Simulation summary

Calculations on Si_O (site 6 of 8) in bismuth orthoniobate (P-1) (1 in 16) with r2SCAN+D3(BJ)-ATM yield a ΔE_sub of 7.17 eV.